DFT results

Task: estimate the HSE06 result for the vacancy-Al pair (VO–AlZr) in baddeleyite (zirconium oxide) (charge +2, spin 1/2, on the O site with 3 Zr at a mean 2.09 Å, about C1 symmetry, nucleus: Zr with 7 O at 2.04 to 2.28 Å, 4.73 Å from the atom with the most spin).
Answer: quadrupolar coupling constant of ⁹¹Zr -27.1 MHz, quadrupole asymmetry parameter 0.09, ∫(ρ↑ − ρ↓) dV over the atom's Voronoi cell 0.002 electrons, s-projected spin magnetization within the atom's PAW sphere 0.001 electrons, PAW-sphere p spin population of the atom 0.001 electrons and N_d↑ − N_d↓ in the atom's PAW sphere 0.001 electrons